We ran MACE-MPA-0 (machine-learned potential) on the (11-20) Au1 Ba2 I1 O2 surface (R-3m) (t_film = 4.3 Å) and found that its surface energy per unit area is 0.38 J/m2.